{"compound": "reaction MoH(Cp)* → MoH* + (Cp)* on Mo(110)", "method": "r2SCAN+rVV10//rev-vdW-DF2", "remark": "this method puts whole depositions too far uphill", "reaction energy E_rxn, non-interacting separate adsorbates [eV]": 0.16}
{"compound": "copper", "space_group": "Fm-3m", "system": "complex of two silicon atoms replacing two copper atoms, 108-site supercell, pair separation 5.08 Å, ideal site separation 5.05 Å, 1 common host neighbor", "method": "RPBE on rescaled r2SCAN geometries", "remark": "the same calculation in r2SCAN missed its lab check on indium's pairs in Cu and Ag; may not be converged with the k-mesh", "E_bind (> 0 attractive, < 0 repulsive) [eV]": 0.019}
{"compound": "exit-channel complex of the gas-phase RhCl3 + Al(CH3)3 → Rh(CH3)Cl2 + Al(CH3)2Cl ligand exchange", "system": "multiplicity = 1", "method": "r2SCAN-D4//ωB97X-D3(BJ)", "remark": "not checked against measurements; a ground state's spin is unsure", "enthalpy minus the summed enthalpies of the isolated reactants, all at 298 K [kJ/mol]": -351.3}
{"compound": "reduced-density amorphous InGaZnO4 (ρ = 4.75 g cm⁻³)", "system": "O atom (bonded to 2 In and 2 Zn at 2.01 to 2.57 Å), quenched structure 7, no defects", "method": "HSE06 on r2SCAN geometries", "remark": "such values missed their lab check; a learned potential made the glass", "¹⁷O quadrupole coupling constant (C_Q) [MHz]": -3.27}
{"compound": "h-boron nitride", "system": "interstitial H atom next to an interstitial H atom (H_i–H_i), at the measured lattice, charge -1, spin 1/2, about C2h symmetry, nucleus: N with 3 B at 1.43 to 1.50 Å, 2.14 Å from the atom with the most spin, mean of 2 alike", "method": "PBEsol on HSE06 geometries", "remark": "this charge is never the stable one", "¹⁴N Fermi contact hyperfine constant [MHz]": -0.92, "¹⁴N anisotropic hyperfine constant b (A∥ = a + 2b) [MHz]": 0.80, "¹⁴N quadrupole coupling constant e²qQ/h [MHz]": -0.35, "site spin magnetisation (Voronoi-cell integration) [electrons]": 0.011}
{"compound": "amorphous gallium-zinc oxide (2:1 Ga:Zn)", "system": "Ga atom (bonded to 5 O; 3.55 Å from the defect) at an O vacancy (charge 0; the missing O was bonded to 1 Ga and 2 Zn; nearest metals Zn at 1.3 Å, Ga at 1.8 Å, Zn at 2.8 Å, Ga at 3.0 Å and Zn at 3.1 Å)", "method": "r²SCAN", "remark": "such values missed their lab check; a learned potential made the glass; includes a lasting rearrangement of the glass; the sign means little, as η is near 1", "nuclear quadrupole coupling constant C_Q of ⁷¹Ga [MHz]": -15.5, "quadrupolar asymmetry": 0.98}
{"compound": "Zr2Al", "space_group": "I4/mcm", "method": "r²SCAN", "remark": "not checked against measurements", "λe-ph": 0.548, "transport e-ph coupling strength in the a direction, λtr,a": 0.553, "transport electron-phonon coupling constant λtr along c": 0.592, "ωln (log-averaged phonon frequency) [meV]": 15.3}
{"compound": "the gas-phase dissociative ionization e⁻ + Ir(O)H2 → Ir(O)H + H⁺ + 2 e⁻", "method": "r2SCAN-D4//ωB97X-D3(BJ)", "remark": "not checked against measurements", "0 K thermochemical limit for the reaction [eV]": 16.54}